Simulation summary

* interstitial O atom in the vicinity of the a-Al₂O₃/a-InGaZn₄O₇ interface, 4.4 Å into the amorphous Al2O3 from interface 1, bonded to 3 Al at charge +2, bonded to 4 Al at charge -2: HSE (remark: one site in one model; a metastable level; the glass itself may hold the carrier; this method missed its lab check) E(-1/-2) − EV, with EV of amorphous InGaZn₄O₇ 0.82 eV, trap depth below the conduction band of amorphous InGaZn₄O₇, -1/-2 transition 1.66 eV, E(-1/-2) − EV, with EV of amorphous Al₂O₃ 0.79 eV, trap depth below the conduction band of amorphous Al₂O₃, -1/-2 transition 4.65 eV
* interstitial Ga atom in the vicinity of the a-HfO₂/a-InGaZn₄O₇ interface, 0.1 Å into the amorphous HfO2 from interface 2, bonded to 5 O at charge +3, bonded to 5 O at charge +1: TASK (remark: one site in one model; one charge is only metastable; the same calculation in HSE06 missed its lab check) E(+3/+2) − EV, with EV of amorphous InGaZn₄O₇ 3.58 eV, E(+3/+1) − EV, with EV of amorphous InGaZn₄O₇ 2.49 eV